PBEsol run on ordered Cd₀.₅Zn₀.₅S (P4/mmm) finished: calculated E_gap = 0.00 eV
DD-RSH-CAM run on C₄H₃F₂N (Pbca), at p = 1 GPa finished: calculated E_gap = 6.57 eV
HISS run on C₂₂H₁₄N₂ (P2₁/c), at p = 6 GPa finished: calculated E_gap = 2.67 eV
PBEsol run on VAg₂ (Immm) (remark: not the ground state; doubtful) finished: calculated E_gap = 0.00 eV
EV93 run on C₆H₁₀N₄O (P1̄) finished: calculated E_gap = 4.00 eV
optB88-vdW run on In4GaN4Sb (R3m) finished: calculated E_gap = 0.00 eV
rev-vdW-DF2 run on VSn3S2Se6 (P2/m) finished: calculated E_gap = 0.00 eV
HSE06 run on In₄Ga₂N₃As₃ (P4̄m2) finished: calculated E_gap = 0.00 eV